* BaVF6 [R-3m]: MACE-MPA-0 (machine-learned potential) (remark: doubtful: the cell is unstable against strain in DFT) bulk modulus 44 GPa
* SbS [P-3m1], +1.5% shear strain between [11-20] and [0001]: r2SCAN+D3(BJ) energy relative to the unstrained cell 0.294 meV/atom, shear stress 0.277 GPa
* MgBe3Se4 [P6_3mc]: HSE calculated band gap 4.2 eV
* Ga4NAs2P [R3m]: r2SCAN+SOC calculated band gap 0.0 eV